gaseous PtCpMe3⁺ (doublet, cation of: (cyclopentadienyl)trimethylplatinum) was studied in ωB97X-D3(BJ), where its net atomic charge of platinum in the Hirshfeld scheme equals 0.58 e, its Hirshfeld charge of the cyclopentadienyl ligand equals 0.36 e, its least positive Hirshfeld charge on one methyl ligand equals 0.00 e, its most positive Hirshfeld ligand charge q(CH3) equals 0.05 e, its Pt Hirshfeld spin population equals 0.31 and its Hirshfeld spin population of the cyclopentadienyl (Cp) group equals 0.51.